DFT results

r2SCAN+rVV10 gives a single C adatom on Ir(100) a shortest distance to an Ir atom at the most stable adsorption site of 2.03 Å, an adsorption height at the most stable site, measured from the clean surface's topmost atom of 0.68 Å, a Bader charge in the most favourable adsorption site of -0.61 e and a magnitude of the adatom's Hirshfeld magnetic moment (spin only) at the lowest-energy site of 0.00 μB.